First-principles data

- WC (tungsten carbide) in P6̄m2, tantalum interstitial defect: PBEsol on r2SCAN geometries (remark: not checked against measurements; it pushes an atom of W off its site) dissolution energy of Ta, referenced to bulk Ta 11.07 eV
- amorphous InGaO_x (In/Ga = 1/5), O atom (bonded to 3 Ga; 2.70 Å from the defect) at an O vacancy holding one H (charge +1; as H on metal; the missing O was bonded to 3 Ga; nearest metals Ga at 1.9 Å, Ga at 2.2 Å, Ga at 2.5 Å, Ga at 3.4 Å and Ga at 3.4 Å): HSE06 on r2SCAN geometries (remark: such values missed their lab check; a learned potential made the glass; includes a lasting rearrangement of the glass) nuclear quadrupole coupling constant C_Q of ¹⁷O 5.67 MHz
- H-covered Si(110) surface, apart from the reacting sites, reaction F* + H* → HF(g) (recombinative desorption) at two top atoms that face each other across a trough (Ge-F and Ge-H), 1.25 nm² surface cell: HSE06-D3(BJ)//r2SCAN+rVV10 (remark: not checked against measurements) reaction energy ΔE_r to the isolated products 1.99 eV, E_rxn, adsorbed final state, no desorption 1.81 eV, ΔE_des of the gaseous product 0.18 eV
- hydroxylated monoclinic HfO₂(1̄11), with 2.3 terminal OH and 2.3 bridging OH per nm², reaction O-H* + GaMe3 → O-GaMe2* + CH4 (first ligand exchange), 1.31 nm² supercell: HSE06-D3(BJ)//r2SCAN+rVV10 (remark: not checked against measurements; includes a rearrangement of the surface; other bonds change too) reactant adsorption energy (negative if bound) -1.35 eV
- clean β-Si₃N₄(0001) surface, C atom (in C2H5; bonded to 2 H and C, and to Si of the surface) of reacted C2H6 (split into C2H5 (on Si) and H (on N)), surface coverage 0.67 nm⁻²: r2SCAN on r2SCAN+rVV10 geometries (remark: the surface is metastable, as it has a lower form; other products may be lower) ground-state Bader charge of C -0.70 e, Bader charge of C with the core hole (hole charge included) -1.39 e, adsorbate Bader electron gain in the core-hole state (overstates charge transfer) 0.24
- amorphous InZnO_x (In/Zn = 5/1), In atom (with a share of the trapped electrons; neighbours O at 2.21, 2.26, 2.27 and 2.44 Å; nearest metal Zn at 2.73 Å; 2.05 Å from the defect) at an O vacancy (charge 0; the missing O was bonded to 2 In and 1 Zn; nearest metals Zn at 1.7 Å, In at 2.1 Å, In at 2.5 Å, Zn at 2.7 Å and In at 3.0 Å): r²SCAN (remark: not checked against measurements; a learned potential made the glass; it may ionize in a larger cell; with the core hole its sign may differ) In 1s XPS binding energy shift (initial-state approximation) referenced to the mean of all In sites in the defect-free film 0.46 eV, ΔE_B(In 1s, initial state) with respect to the same site in the defect-free cell 0.39 eV
- InAlP₂:Zn (P-4m2, [Zn] = 6.8×10²⁰ cm⁻³, 6.25% of Al sites), ordered alloy supercell, periodic charge-neutral doping, pristine r2SCAN lattice constants, SOC not included: LAK on r2SCAN geometries (remark: the same calculation in HSE06 missed its lab check) hole optical mass 0.731 m0, ω_p (unscreened) 1.13 eV
- Ga vacancy with 3 extra H atoms near the Al₂SiO₅/GaN(0001) interface, 3.5 Å deep in GaN, interface 1, Ga-face (0001) GaN/Al₂SiO₅: r²SCAN (remark: one site in one model; the defect moves or rebonds away from this site; includes a wider rearrangement of the stack; not checked against measurements) passivation energy ΔE_pass w.r.t. molecular H₂ at E_F − E_VBM = E_g/2 in GaN (< 0 if exothermic) -6.38 eV